Simulation summary

formula  system  functional  remark  κ_ph at T = 200 K [W/m·K]  κ_ph at T = 400 K [W/m·K]  κ_ph at T = 600 K [W/m·K]
4H-SiC  substitutional gallium impurity at the carbon site, 4H polytype, hexagonal (h) C site, charge +2, 3 unpaired electrons, no free-carrier scattering, 1e20 defects/cm³, averaged over directions  HSE06 (partly with r2SCAN force constants) + T-matrix and Boltzmann transport  the same calculation in r2SCAN missed its lab check on dopants that give free carriers; the defect's scattering is probably a little low; leaves out scattering by the defect's spin or reorientation; from a small supercell, whose images affect the defect strongly  266  131  92.3